## KClF2 [P6_3/mmc]
HSE06 results
computed direct band gap: 5.269 eV

## Al5Rh3 [Fmm2]
PET-OMAD-S (machine-learned potential) results
formation energy: -0.7 eV atom⁻¹

## CdNa2Br4 [Cmmm]
r2SCAN+D4 results
remark: without LO-TO splitting
highest phonon wavenumber at q = 0 (without LO–TO splitting): 196 cm^-1

## ZnLiP [P6_3mc]
PET-OMat-S (machine-learned potential) results
elastic modulus C44: 40.42 GPa
VRH Poisson's ratio: 0.210
polycrystalline longitudinal sound velocity: 5.481 km/s
speed of sound (shear waves, polycrystal): 3.319 km/s
Debye temperature from elastic constants: 439.5 K

## Hf2Se3Te [P3m1], uniaxially strained by -2.25% along [1-100], zero transverse strain
HSE06+D3(BJ) results
electronic DOS in a window of about ±0.2 eV centered on the Fermi energy: 0.134 states/eV per atom
ΔE vs. the undeformed cell: 4.727 meV atom⁻¹
uniaxial stress σ (positive in tension): -2.845 GPa

## Sn3WHf2 [R-3m]
PBEsol results
formation energy: 0.2 eV atom⁻¹

## Be5STe4 [R3m]
MS1 results
remark: doubtful: it includes the strain energy of another functional's geometry
formation energy: -0.5 eV atom⁻¹

## AlPtTiLi [F-43m]
mBJ results
electron band mass: 0.70 m_0

## BaAg2Sb4 [Fddd]
r²SCAN results
remark: doubtful: it relaxed to a cell whose proportions differ from the given one's by over 8%
formation energy: -0.2 eV atom⁻¹

## RuLaBa2O6 [P-1]
HSE06 results
remark: not the ground state
computed band gap: 2.2 eV

## Mn2MgP2 [P-3m1]
PBEsol results
speed of sound (shear waves, polycrystal): 3.017 km/s
Debye temperature from elastic constants: 414.2 K

## InIr2Zr [Pmmm]
HISS results
volume per atom: 17 A^3/atom